First-principles data

Within PBEsol, CuOZn3 [Pm-3m] is found to have a bulk modulus of 106 GPa.

Within r²SCAN, Co4Ga3Ge [P4/mmm] is found to have a net moment of 0.29 μB per atom.

Within HSE06, InP (+6.75% shear deformation between [001] and [110]) is found to have a calculated smallest direct gap of 1.113 eV, a hole mass (harmonic mean over directions) of 0.198 m_e, an energy relative to the unstrained cell of 17.02 meV/atom and a shear stress of 3.196 GPa. In experiments on unstrained InP (F-43m), the hole mass is 0.64 m_e (density-of-states). In experiments on unstrained InP (zinc-blende, F-43m), the band gap is 1.29 eV.

BiFe2NaO6 [R3] (FM) was studied in PBEsol, where its volume equals 10.5 Å³ per atom.